Computed values

SiH2Br2 on Mo(321)
functional: optB88-vdW//rev-vdW-DF2
remark: the same calculation in rev-vdW-DF2 missed its lab check on binding energies; some starts fell apart, so it may be short-lived
harmonic ΔG_ads at 200 °C, 10 Pa: 0.16 eV
harmonic ΔG_ads at 300 °C, 10 Pa: 0.40 eV
harmonic ΔG_ads at 400 °C, 10 Pa: 0.65 eV